Crystal; Symmetry; Theory; Theoretical E_gap [eV]
Cs2CuNbTe4 (cesium copper niobium telluride); Fddd; HSE06; 1.87
RbSn3Sb3 (rubidium tin antimonide); Cmc21; HSE06; 1.04